Computed values

Compound; Symmetry; System; Functional; Remark; Result
orthorhombic GaFe5; Cmmm; -; DFT-PBEsol; -; "density of states within about 0.2 eV of the Fermi level 0.887 states/eV per atom; spin polarisation near the Fermi level -12.75 %; largest spin moment on one atom 2.286 μB"
cubic SnInV6; Pm-3; -; SevenNet-l3i5 (machine-learned potential); without LO-TO splitting; highest zone-center phonon 231 cm⁻¹
tetragonal Cu2PbBaSe2F2; P4mm; -; WC; -; "onset of strong absorption (10 per μm) 1.503 eV; reflectance at 589 nm 27.71 %; refractive index at 589 nm 3.070; extinction coefficient at 589 nm 0.651; refractive index at 193 nm 1.919; extinction coefficient at 193 nm 2.046"
tetragonal Mn2Zr2CSn2; I4/mmm; -; SevenNet-l3i5 (machine-learned potential); doubtful: the cell is unstable against strain in DFT; bulk modulus 138 GPa
rhombohedral Cu3Pt2; R-3m; with the lattice vectors of Co2Cu3; mBEEF; -; density of states within about 0.2 eV of the Fermi level 0.339 states/eV per atom
monoclinic Cu2Pd7; C2/m; -; PBEsol+SOC; -; density of states within about 0.2 eV of the Fermi level 1.332 states/eV per atom
trigonal Ni3Co5Ru2; P3m1; -; DFT-PBEsol; -; formation energy 0.10 eV per atom
trigonal ordered In0.75Ga0.25N; P3m1; -; DFT-PBEsol; -; theoretical band gap 0.00 eV
tetragonal NiPt3MnFe; P4mm; -; PBEsol+DMFT; not the ground state; "largest lasting moment of a d shell in the paramagnet 3.713 μB; largest instantaneous moment of a d shell 3.854 μB"
monoclinic CuCoO3; C2/m; -; PBEsol+DMFT; -; "largest lasting moment of a d shell in the paramagnet 0.604 μB; largest instantaneous moment of a d shell 1.477 μB; mass enhancement of the quasiparticles 2.353"
trigonal V2MnBaK2O8; P-3m1; +1% biaxial strain parallel to (11-20); DFT-PBEsol; -; magnetic moment 0.36 μB per atom
Ti2TlN; R3m; -; vdW-DF2; doubtful: it includes the strain energy of another functional's geometry; formation energy -0.80 eV per atom
tetragonal Zn2WZr5; I4/mmm; (110)-plane biaxial strain: -3%, cell clamped out of plane; DFT-r2SCAN; -; "mean distance to the nearest neighbour 2.867 Å; shortest distance from Zn to its first shell of neighbours 2.855 Å; longest distance from Zn to its first shell of neighbours 3.450 Å"
orthorhombic RhCo4RuMoTa; Amm2; -; r²SCAN+rVV10+SOC; -; density of states within about 0.2 eV of the Fermi level 0.720 states/eV per atom
tetragonal CrCs4Se4; I-42m; -; DFT (LDA); -; magnetic moment 0.22 μB per atom
TaRuCo2; P4/mmm; +2.4% uniaxial strain along [100]; DFT-PBEsol; -; "density of states within about 0.2 eV of the Fermi level 1.037 states/eV per atom; mean Fermi velocity 3.198 10⁵ m/s; energy relative to the unstrained cell 4.976 meV/atom; uniaxial stress, positive in tension 5.389 GPa"